Calculated properties

Task: estimate the r2SCAN meta-GGA result for a neutral missing nitrogen atom (VN) in MgZrN₂ (R-3m) (nitrogen chemical potential at its upper limit).
Answer: formation enthalpy 3.73 eV